First-principles data

Compound; Space group; Theory; Bulk modulus B [GPa]
Zr₂PtNi; No. 31; DFT-PBEsol; 164
Ca₂Mn₂VO₈; No. 5; PET-OMat-S (machine-learned potential); 125
La4Zn4SiGe3; Imm2; DFT-r2SCAN; 78
In₅AsSb₄; No. 82; DFT-PBEsol; 45
Fe₅Co; No. 10; DFT-r2SCAN; 192
Zn₃As₂O₈; No. 2; DFT-PBEsol; 75
Mg2Zr2Ti; I4/mmm; DFT-PBEsol; 68
Mg₂CuAs₂O₈; No. 2; DFT-PBEsol; 73
Ba₄GeTeIBr; No. 10; SevenNet-l3i5 (machine-learned potential); 19
Mn₉SiGe₂; No. 164; PET-OMat-S (machine-learned potential); 157
CsLiCd₃O₄; No. 8; DFT-PBEsol; 74
Hf₂ScPt₂Ag₃; No. 38; DFT-r2SCAN; 127
ZrSe₂I₂; No. 12; rVV10; 21
Co₂Cu₅; No. 71; PET-OMat-S (machine-learned potential); 156
Cr₂Co₂Ni₃Pt; No. 69; PET-OMat-S (machine-learned potential); 171
Ti3PdPt2In3; P-6; MACE-MPA-0 (machine-learned potential); 127
Mg₄ZrTi₃O₁₂; No. 2; DFT-PBEsol; 187
Rh5PtNi2; Cm; PET-OMat-S (machine-learned potential); 224
ScPd₁₄Zn; No. 123; DFT-PBEsol; 189
BaVAsO6; P312; DFT-PBEsol; 107
Sc₂LiAlGa; No. 26; DFT-PBEsol; 63
In₅GaAl₂N₄P₄; No. 6; PET-OMAD-S (machine-learned potential); 95
Ti₃MoCo₂SiGe₂; No. 6; SevenNet-0 (machine-learned potential); 162
Zr₃Ti₂O₅; No. 12; MACE-MPA-0 (machine-learned potential); 153
In₄Au₈Bi₃Sb; No. 42; PET-OMat-S (machine-learned potential); 66
Ta₅Ti₃C₈; No. 160; MACE-MPA-0 (machine-learned potential); 329
LiH₃Si₂O₆; No. 43; MACE-MPA-0 (machine-learned potential); 31
chalcopyrite ZnSiAs2; I-42d; PET-OMAD-S (machine-learned potential); 71
Sr₂RhAgN; No. 123; DFT-r2SCAN; 69
ZrV2Ga4; I4/mmm; DFT-r2SCAN; 145
La2OSe2; Cmc21; DFT-PBEsol; 69
LiCuZnHfS₄; No. 16; DFT-r2SCAN; 61